Crystal; Case; Method; Result
pair of neutral Ar and Mn atoms in vacuum; lowest-lying state found, taken as positive with the positive pole at Mn; scalar-relativistic r2SCAN; "dipole moment (1.8 Å apart) -3.53 D; dipole moment (2 Å apart) -3.42 D; dipole moment (2.2 Å apart) -3.14 D; dipole moment (2.4 Å apart) -2.73 D; dipole moment (2.6 Å apart) -2.26 D; dipole moment (2.8 Å apart) -1.78 D"
pair of neutral Sn and Au atoms in vacuum; lowest-lying state found, taken as positive with the positive pole at Au; scalar-relativistic r2SCAN; "dipole moment (0.9 Å apart) -1.35 D; dipole moment (1 Å apart) -0.80 D; dipole moment (1.1 Å apart) -0.20 D; dipole moment (1.2 Å apart) -1.29 D; dipole moment (1.3 Å apart) -0.96 D; dipole moment (1.4 Å apart) -0.72 D"
gaseous Zn(C11H22N2PS2)2 (C11H22N2PS2 has SMILES CC(C)P([S-])(=NC(=S)N1CCCC1)C(C)C); from the crystal with space group P21/c, 4 formula units per primitive cell, an ordered model of a disordered crystal; rev-vdW-DF2; "dipole moment 1.30 D; mean Zn-S bond length 2.337 Å"
pair of neutral F and Sc atoms in vacuum; lowest-lying state found, taken as positive with the positive pole at Sc; scalar-relativistic r2SCAN; dipole moment (1.5 Å apart) -0.12 D
pair of neutral Ar and In atoms in vacuum; lowest-lying state found, taken as positive with the positive pole at In; scalar-relativistic r2SCAN; "dipole moment (1.2 Å apart) -3.93 D; dipole moment (1.3 Å apart) -4.49 D; dipole moment (1.4 Å apart) -4.82 D; dipole moment (1.5 Å apart) -4.95 D; dipole moment (1.6 Å apart) -4.93 D; dipole moment (1.8 Å apart) -4.53 D"
gaseous TiCl3(OCH2CF3); name: trichloro(2,2,2-trifluoroethoxo)titanium; ωB97M-V without VV10//ωB97X-D3(BJ); dipole moment 2.70 D
gaseous Cu(P(CH3)3)Cp; -; ωB97X-D3(BJ); dipole moment 5.79 D
gaseous Al(CH3CH(CH3)O)Cl2; -; ωB97X-D3(BJ); dipole moment 2.37 D
gaseous Ti(N(CH3)2)4; -; ωB97X-D3(BJ); dipole moment 0.00 D
gaseous VHCl3; -; ωB97X-D3(BJ); dipole moment 0.64 D
an isolated pair of neutral K and Tc atoms; lowest electronic state found, positive if the Tc end is positive; scalar-relativistic r2SCAN; "dipole moment (0.6 Å apart) 0.54 D; dipole moment (0.7 Å apart) 1.68 D; dipole moment (0.8 Å apart) 3.45 D; dipole moment (0.9 Å apart) 2.70 D; dipole moment (1 Å apart) 1.03 D; dipole moment (1.1 Å apart) 0.80 D"
gaseous Si2HCl5; name: pentachlorodisilane; ωB97M-V without VV10//ωB97X-D3(BJ); "dipole moment 0.84 D; mean static electronic polarizability 17.7 Å³"